CH3CH(CH3)NC(CH3)N/Cu(111); rev-vdW-DF2; net QTAIM charge on the adsorbate: -0.83 e; ΔΦ upon adsorption (1 adsorbate per 0.9 nm²): -1.08 eV; highest harmonic vibrational frequency of the adsorbate: 3053 cm^-1
bare Ru(0001), reaction [C11H19O2]* + Ru(tmm)(CO)3 → [C11H19O2]Ru(tmm)(CO)2* + CO (Ru(tmm)(CO)3 = tricarbonyl(trimethylenemethane)ruthenium) at a full inhibitor layer of 2,2,6,6-tetramethyl-3,5-heptanedione (enol) (bound by Hthd → C11H19O2* + ½ H2; 1.9 per nm²), 1.57 nm² cell; rev-vdW-DF2//r2SCAN+rVV10 (remark: not checked against measurements); ΔEr for forming the adsorbed products from the non-interacting reactants: 1.49 eV; reaction energy including product desorption, relative to the separated reactants: 1.69 eV